We ran r²SCAN+rVV10 on C12H30N4O4 in P-1, no. 2 and found that its second-order elastic constant C44 is 12.0 GPa, its second-order elastic constant C55 is 5.5 GPa, its second-order elastic constant C66 is 8.2 GPa, its second-order elastic constant C14 is 7.5 GPa, its second-order elastic constant C15 is -3.3 GPa and its second-order elastic constant C16 is -5.7 GPa.